Computed values

| crystal | space group | system | functional | remark | result |
|---|---|---|---|---|---|
| In2Ga2As3Sb | R3m | - | PET-OMAD-S (machine-learned potential) | - | formation energy from the elements -0.19 eV/atom |
| Hf4O | Pm-3m | - | PBEsol | - | compression modulus 149 GPa |
| CaGa2SiN4 | I-42m | - | PET-MAD-S 1.6 (machine-learned potential) | - | average volume per atom 11.7 A^3/atom |
| SiO2 | Ibam | biaxial ε∥ = -1.2%, (010) plane | rigid-ion Morse (force field) | - | strain energy Es 1.615 meV per atom; average in-plane stress (tensile positive) -1.812 GPa |
| LaLuCu2O2Se2 | P4mm | +2% biaxial (100) strain at constant perpendicular cell length | r2SCAN+D4 | - | strain energy Es 8.350 meV per atom; average in-plane stress (tensile positive) 3.816 GPa |
| Hf4Ti4BiAsSb2 | Amm2 | - | HSE06 | - | formation energy from the elements -0.59 eV/atom |
| LiTiRhSi | F-43m | - | PBEsol | - | compression modulus 167 GPa |
| ZrTaNb2N4 | P3m1 | - | MACE-MPA-0 (machine-learned potential) | - | lowest Γ-point phonon frequency excluding acoustic modes (imaginary reported as negative) 102.0 1/cm |
| PoAlGaTe4 | I-4 | - | PBEsol | doubtful | directionally averaged hole effective mass (harmonic mean) 0.881 m0 |
| Ba4Zr3PbO12 | Im-3m | +0.8% uniaxial strain along [111] | SevenNet-l3i5 (machine-learned potential) | - | average volume per atom 15.7 A^3/atom |
| Cs2SrPb2Se2S2 | C2/m | - | DD-PBE0 | - | calculated min. direct gap 2.421 eV |
| TaAgPtNi | I-4m2 | - | PBEsol | - | formation energy from the elements -0.19 eV/atom |